tetragonal BaCaSn$_2$O$_6$ in P4/mmm; HSEsol; calculated band gap: 2.9 eV
TiNbS4, sheet; PBE; calculated band gap: 0.0 eV
trigonal Ga$_4$Se$_3$S in P3m1, under biaxial strain of -3.6% in the (0001) plane, other dimensions fixed; GW (G0W0 from PBE); calculated band gap: 1.9 eV
monoclinic Ru$_2$NbCN$_2$ in Pm; r2SCAN; calculated band gap: 0.0 eV